YTlO3 [R32] by r2SCAN -> bulk elastic modulus 141 GPa
Ga5P3As2 [R3m, No. 160] by PET-OMat-S (machine-learned potential) -> bulk elastic modulus 68 GPa
CoCu3 [Cmmm] by MEAM (force field) -> bulk elastic modulus 166 GPa
GaAlS3 [R-3, No. 148] by LDA -> bulk elastic modulus 103 GPa